DFT results

formula	symmetry	functional	remark	result
monoclinic NiO6PdY2	C2/m, monoclinic	HSE06 hybrid DFT	-	calculated bandgap 2.93 eV
Sc2CuAl3	R-3m	r2SCAN meta-GGA	-	ΔH_f -0.52 eV atom⁻¹
rhombohedral Br6IrK2Na	R-3, rhombohedral	r²SCAN+rVV10	-	mean atomic volume 28.9 Å³ per atom
monoclinic As2I3PSr6	C2/m, monoclinic	HSE06 hybrid DFT	-	calculated bandgap 2.15 eV
Mn4Pt15Sn	P4/mmm	r2SCAN meta-GGA	-	minimum Mn–Pt interatomic distance 2.76 angstrom; Pt–Pt nearest-neighbor distance 2.76 angstrom; minimum Pt–Sn interatomic distance 2.78 angstrom
parawollastonite (CaO3Si)	P2_1/c, monoclinic	HSE06 hybrid DFT	-	calculated bandgap 6.71 eV
rhombohedral CaCr2HfO6	R3, rhombohedral	r²SCAN+U	-	m_e* 4.10 m0
monoclinic Ag2S6Sb3	C2/m, monoclinic	r2SCAN meta-GGA	-	CIELAB lightness 71; CIELAB red-green coordinate a* -1; colour coordinate b* -4; CIE 1976 a,b chroma 4
monoclinic Ta3VW	C2/m, monoclinic	r2SCAN meta-GGA	-	V–V nearest-neighbor distance 2.68 angstrom; minimum Ta–W interatomic distance 2.71 angstrom
monoclinic Eu5Pd2	C2/c, monoclinic	r2SCAN meta-GGA	-	minimum Eu–Pd interatomic distance 3.00 angstrom
tetragonal CrMo6W	P4/mmm, tetragonal	r2SCAN meta-GGA	-	C11 412 GPa; C12 197 GPa; C13 144 GPa; C33 478 GPa; C44 107 GPa; C66 165 GPa
rhombohedral Ag2HfO6Te	R3, rhombohedral	r2SCAN meta-GGA	elastically unstable	C15 -0.2 GPa
tetragonal Au4Mg3Mn	P4/mmm, tetragonal	r2SCAN meta-GGA	-	mean imaginary dielectric constant ε₂ due to interband transitions at wavelengths of 800 to 2500 nm 37
orthorhombic BaCdGeS4	Fdd2, orthorhombic	r²SCAN+rVV10	-	mean atoms-in-molecules (AIM) charge on Ba 1.54 e; mean atoms-in-molecules (AIM) charge on Cd 0.94 e; mean atoms-in-molecules (AIM) charge on Ge 1.44 e; mean atoms-in-molecules (AIM) charge on S -0.98 e
monoclinic O15P5V	P2_1/m, monoclinic	r²SCAN+rVV10	-	density of electronic states at ε_F 0.29 per eV per atom
orthorhombic Ag6Al6Y	Immm, orthorhombic	r2SCAN meta-GGA	-	ρλ along the worst axis 26.9 ×10⁻¹⁶ Ω m²
monoclinic Li3Mn2S6Ta	C2/m, monoclinic	r2SCAN meta-GGA	-	E_coh with spin-orbit coupling 4.30 eV atom⁻¹
tetragonal AgF6MgY	P4_2nm, tetragonal	HSE06 hybrid DFT	-	calculated bandgap 4.93 eV
orthorhombic Ge2La2Sc	Immm, orthorhombic	r2SCAN meta-GGA	-	B_0 66 GPa
C2H8Br2N2Zn	Ima2	r²SCAN+rVV10	-	occupation n_2p per N atom 4.1; occupied N 2p band centre relative to the VBM -5.41 eV; occupation n_1s per H atom 0.6; occupied H 1s band centre relative to the VBM -5.53 eV; occupation n_3d per Zn atom 10; occupied Zn 3d band centre relative to the VBM -5.10 eV
tetragonal Br4F2NbTl2	I4/mmm, tetragonal	r²SCAN+rVV10	-	m_e* 9.70 m0
CaSbCl6	C2/m	HSE06 hybrid DFT	-	highest Sb on-site moment magnitude within atom-centered spheres 0.19 μ_B; highest Cl on-site moment magnitude within atom-centered spheres 0.11 μ_B
tetragonal LaNi2Zr	P4/mmm, tetragonal	r2SCAN meta-GGA	-	ΔH_f -0.28 eV atom⁻¹
triclinic Cl8Ge2InTl	P-1, triclinic	r²SCAN+rVV10	-	occupation n_4s per Ge atom 1.8; occupied Ge 4s band centre relative to the VBM -5.40 eV; occupation n_4p per Ge atom 1.6; occupation n_3p per Cl atom 5.4; occupied Cl 3p band centre relative to the VBM -2.08 eV